Formula; Theory; V/N [Å3/atom]
strontiohurlbutite (SrBe2(PO4)2); r²SCAN; 11.6